We ran r2SCAN on SrPb intermetallic (space group Cmcm, #63) and found that its permittivity at 633 nm (ε1) is 13 and its permittivity at 633 nm (ε2) is 22.

When ScRuRh2B (space group P4/mmm) is calculated with r2SCAN, the permittivity at 633 nm (ε1) is 16 and the permittivity at 633 nm (ε2) is 21.